| Crystal | Case | Theory | Average vanadium–fluorine bond length [Å] | Average V–O distance to the hydroxo ligands [Å] | Mean bond length ⟨V–Ow⟩ [Å] | Number of H-bonds donated to outer-shell waters | H-bond count with outer waters (solute as acceptor) |
|---|---|---|---|---|---|---|---|
| aqueous [VF2(OH)(H2O)3] | octahedral, triplet | B3LYP-D4/C-PCM with 12 explicit outer waters | 1.930 | 1.891 | 2.123 | 7 | 8 |